DFT results

Crystal; Symmetry; Method; Gain of a spin spiral over the lowest collinear order, by the generalised Bloch theorem [meV per magnetic atom]
monoclinic F₁₀Fe₃Ni₂; C2/m, #12; LDA+U, by the generalised Bloch theorem; 0.0